Simulation summary

At the r²SCAN level, a regular oxygen atom near the interface of Si4O5N2 on silicon(001) (0.6 Å into the Si from interface 2, total charge +1, reaction: H in a bond of the channel → H on the interface's O) (remark: one path at one site in one model; an end point may not be fully relaxed; the reactants have a lower arrangement; not checked against measurements) shows a forward barrier of 1.59 eV and a reaction energy (final less initial state) of 0.19 eV.